Simulation summary

compound, symmetry, case, functional, result
InSb2Te4, R-3m, -, optB86b-vdW, density ρ 6.51 g/cm³; energy relative to competing phases 11 meV/atom; density of states at the Fermi level 0.56 per eV per atom
Sc2Cu3Zn8Al6, R-3m, (11-20) surface, DFT-PBEsol, specific surface energy 1.23 J/m^2